Calculations on As on Ge's site next to Sn on Ge's site in diamond-cubic Ge in Fd-3m (at the measured lattice, charge +1, atom: Sn with 3 Ge at 2.58 to 2.59 Å and 1 As at 2.63 Å, part of the defect) with PBEsol ΔSCF on r2SCAN geometries (remark: such values missed their lab check, which had only other elements; one k-point can split like atoms by about 0.3 eV) yield a Sn 3d core-level binding energy shift relative to substitutional Sn on the Ge site in charge state 0 of 0.48 eV.